InGaZnO4 (P2/m), In on Zn's site, Ga and Zn ordered in rows, charge +1, atom: O with 4 In at 2.06 to 2.19 Å, 2.1 Å from the defect | PBEsol ΔSCF on r²SCAN geometries (remark: such values missed their lab check) | O 1s BE shift referenced to the same crystallographic site in the pristine host: 0.63 eV | O 1s core-level shift with respect to the site-averaged pristine bulk value: 0.39 eV
low quartz (silicon(IV) oxide), Sb substituting for Si, charge -1, atom: O with 1 Si at 1.58 Å and 1 Sb at 2.08 Å, 2.1 Å from the defect | PBEsol ΔSCF on r²SCAN geometries (remark: such values missed their lab check) | change in oxygen 1s binding energy from its perfect-crystal value: -3.06 eV